C5N4 [R3c, no. 161] ((11-20)-plane biaxial strain: +3%) was studied in rev-vdW-DF2 (remark: doubtful: two programs disagree under rev-vdW-DF2), where its harmonic mean of the directional hole effective masses equals 3.237 mₑ.
Within LDA, zincblende AlN (remark: doubtful) is found to have a harmonic mean of the directional hole effective masses of 0.689 mₑ.
C12H14N4O6Zn [P-1, no. 2] (under 2 GPa) was studied in r2SCAN+D3(BJ) (remark: doubtful), where its harmonic mean of the directional hole effective masses equals 2.400 mₑ.
C12H6S6 [C2/c, no. 15] (in the C12H6Se6 lattice) was studied in PBEsol+D3(BJ) (remark: doubtful), where its harmonic mean of the directional hole effective masses equals 4.211 mₑ.
Within GLLB-SC, cadmium magnesium zinc sulfide (Cd2MgZn3S6) [Pm, no. 6] is found to have a harmonic mean of the directional hole effective masses of 0.579 mₑ.
barium indium oxide (BaIn2O4) [P21/m, no. 11] ((100)-plane biaxial strain: +0.8%) was studied in GGA-PBEsol, where its harmonic mean of the directional hole effective masses equals 1.694 mₑ, its elastic strain energy equals 1.004 meV per atom and its avg. in-plane stress (+ = tension) equals 1.504 GPa.
C5H12Se4 [I-4] was studied in HSE (remark: doubtful), where its harmonic mean of the directional hole effective masses equals 4.032 mₑ.
Mg2LuBiO6 [R3] was studied in HSEsol (remark: doubtful), where its harmonic mean of the directional hole effective masses equals 1.926 mₑ.